## ferroelectric lithium niobate [R3c], Sr-on-Li substitution
DFT-r2SCAN results
closest strontium–oxygen distance, charge state +1: 2.28 Å
off-center displacement of Sr (charge state +1): 0.50 Å